First-principles data

CaMnCr₂O₆ (Amm2) | r²SCAN+U | largest atomic moment: 2.63 μB | magnetisation: 0.00 T | lead of parallel spins over the best other order: -26 meV per magnetic atom
YCo₃Ni₂ (P6/mmm) | r²SCAN+rVV10 | largest atomic moment: 1.86 μB | magnetisation: 0.83 T | size of the spin polarisation at Fermi level: 70 % | lead of parallel spins over the best other order: 42 meV per magnetic atom
IrVF₆ (R-3) | r²SCAN+U (remark: the magnetic order is undecided) | largest atomic moment: 1.55 μB | magnetisation: 0.00 T | lead of parallel spins over the best other order: 0.0 meV per magnetic atom
Sr2NiF7 (C2/m) | r²SCAN+U | largest atomic moment: 0.91 μB | magnetisation: 0.00 T | lead of parallel spins over the best other order: -71.3 meV per magnetic atom
olivine-type CaFeSiO₄ | r²SCAN+U | largest atomic moment: 3.52 μB | magnetisation: 0.00 T | lead of parallel spins over the best other order: -0.7 meV per magnetic atom
TlCu(CO3)(OH) (P63/m) | r²SCAN+rVV10 (remark: the magnetic order is undecided) | largest atomic moment: 0.70 μB | magnetisation: 0.11 T
MnSnO₄ (I4₁md) | r²SCAN+rVV10 | largest atomic moment: 2.46 μB | magnetisation: 0.00 T | lead of parallel spins over the best other order: -17 meV per magnetic atom
Cs₃CoS₃ (C2/m) | r²SCAN | largest atomic moment: 2.57 μB | magnetisation: 0.00 T | lead of parallel spins over the best other order: -8 meV per magnetic atom
A-site-ordered BaLaMn₂O₆ | r²SCAN | largest atomic moment: 2.99 μB | magnetisation: 0.69 T | size of the spin polarisation at Fermi level: 100 % | lead of parallel spins over the best other order: 6 meV per magnetic atom [measured: saturation moment per atom = 0.6 μB (A-site ordered perovskite, tetragonal, in 5 T field, magnetization)]
NiMn₂WO₆ (R3) | r²SCAN+U | largest atomic moment: 4.15 μB | magnetisation: 0.00 T | lead of parallel spins over the best other order: -29 meV per magnetic atom
Mn₂Ni₄SnSb (R-3m) | r²SCAN | largest atomic moment: 3.85 μB | magnetisation: 0.93 T | size of the spin polarisation at Fermi level: 19 % | lead of parallel spins over the best other order: 20 meV per magnetic atom
Li₇CuF₉ (P1) | r²SCAN | largest atomic moment: 0.76 μB | magnetisation: 0.00 T | lead of parallel spins over the best other order: -1 meV per magnetic atom